| formula | case | theory | remark | result |
|---|---|---|---|---|
| In in place of one Ru atom 4.6 Å below the Ru(10-10) surface | - | rev-vdW-DF2 | this method missed its lab check on pure metals | substitution energy of In for Ru (In referenced to gas-phase InH3 minus 3/2 H2, Ru to solid Ru) -0.98 eV |
| C in place of one Mo atom 0.7 Å below the stepped Mo(321) surface | C relaxes off the site | r2SCAN+rVV10 on rescaled rev-vdW-DF2 geometries | the same calculation in rev-vdW-DF2 missed its lab check on pure metals; metastable, as a structure with a displaced host atom lies lower | E_sub (C from CH4(g) − 2 H2(g), Mo to Mo(s)) 2.44 eV; segregation energy relative to the equivalent site 4.0 Å below the surface (negative if this site is favored) -1.71 eV |
| Ga_Al defect in the topmost plane of the Al-terminated (100) surface of RuAl | - | BEEF-vdW on rescaled rev-vdW-DF2 geometries | the same calculation in rev-vdW-DF2 missed its lab check on pure metals | substitution energy of Ga for Al (Ga referenced to gas-phase GaH3 minus 3/2 H2, Al to solid Al) -1.03 eV; segregation energy relative to the equivalent site 5.8 Å below the surface (negative if this site is favored) -0.44 eV |
| P in place of one Ir atom 0.8 Å below the Si-terminated IrSi(011) surface | axes b < a < c, P relaxes off the site | r2SCAN+rVV10 on rescaled rev-vdW-DF2 geometries | the same calculation in rev-vdW-DF2 missed its lab check on pure metals; metastable, as the impurity lies lower away from the site | substitution energy of P for Ir (P referenced to gas-phase PH3 minus 3/2 H2, Ir to solid Ir) 1.06 eV |
| Si-terminated MnP-type RhSi(011) with one Si atom replaced by Mg at a depth of 1.4 Å | axis convention b < a < c | BEEF-vdW on rescaled rev-vdW-DF2 geometries | the same calculation in rev-vdW-DF2 missed its lab check on pure metals | Mg-for-Si substitution energy vs. solid magnesium and silicon 1.55 eV; segregation energy relative to the equivalent site 4.2 Å below the surface (negative if this site is favored) 0.12 eV |
| Hf in place of one Si atom 0.5 Å below the Si-terminated tetragonal MoSi2(112) surface | - | BEEF-vdW on rescaled rev-vdW-DF2 geometries | the same calculation in rev-vdW-DF2 missed its lab check on pure metals | Hf-for-Si substitution energy vs. solid hafnium and silicon 0.09 eV; segregation energy relative to the equivalent site 4.4 Å below the surface (negative if this site is favored) -1.08 eV |
| Si-terminated C54-TiSi2(111) with one Ti atom 1.0 Å below the surface replaced by Rh | indexed with a < b < c | rev-vdW-DF2 | this method missed its lab check on pure metals; the clean surface is partly reconstructed | Rh-for-Ti substitution energy vs. solid rhodium and titanium -0.17 eV; segregation energy relative to the equivalent site 4.7 Å below the surface (negative if this site is favored) -0.99 eV |
| Rh(110) slab with a single Cl-for-Rh substitution at 4.0 Å depth | - | RPBE on rescaled rev-vdW-DF2 geometries | the same calculation in rev-vdW-DF2 missed its lab check on pure metals | E_sub (Cl from HCl(g) − ½H2(g), Rh to Rh(s)) 3.83 eV; segregation energy relative to the equivalent site 5.2 Å below the surface (negative if this site is favored) -0.01 eV |